Simulation summary

In2Si2O7 in C2/m was studied in HSE06, of the electrons alone, at long wavelengths, where its birefringence magnitude equals 0.073 and its refractive index equals 1.763.
Within r2SCANh, of the electrons alone, at long wavelengths, Cu2MgSiSe2S2 in C2, no. 5 is found to have a birefringence magnitude of 0.096 and a refractive index of 2.453.
ilmenite-type zinc metagermanate in R-3, no. 148 was studied in r2SCAN, of the electrons alone, at long wavelengths, where its birefringence magnitude equals 0.043 and its refractive index equals 2.002.
Within PBE0, of the electrons alone, at long wavelengths, Ba2HfO4 in I4/mmm, no. 139 is found to have a birefringence magnitude of 0.023 and a refractive index of 1.964.
Within HSE06, of the electrons alone, at long wavelengths, orthorhombic CaHfO3 in Pnma is found to have a birefringence magnitude of 0.012 and a refractive index of 1.964.
Within r2SCANh, of the electrons alone, at long wavelengths, calcium orthostannate (Ca2SnO4) in Pbam, no. 55 is found to have a birefringence magnitude of 0.056 and a refractive index of 1.874.
Bi2Ti4O11 in C2/c was studied in r2SCANh, of the electrons alone, at long wavelengths, where its birefringence magnitude equals 0.119 and its refractive index equals 2.369.
rhombohedral perovskite lanthanum gallate was studied in r2SCANh, of the electrons alone, at long wavelengths, where its birefringence magnitude equals 0.049 and its refractive index equals 2.093.
Within r2SCAN, of the electrons alone, at long wavelengths, CuCd2GaTe4 in I-42m, no. 121 is found to have a birefringence magnitude of 0.032 and a refractive index of 3.078.
NaCaTiTaO6 in Pc, no. 7 was studied in r2SCANh, of the electrons alone, at long wavelengths, where its birefringence magnitude equals 0.037 and its refractive index equals 2.191.
Cd4TeSe3 in Pmm2 was studied in B3LYP, of the electrons alone, at long wavelengths, where its birefringence magnitude equals 0.008 and its refractive index equals 2.597.
Al2VO5 in Cmcm was studied in HSE06, on the structure from r2SCAN+U, of the electrons alone, at long wavelengths, where its birefringence magnitude equals 0.119 and its refractive index equals 1.979.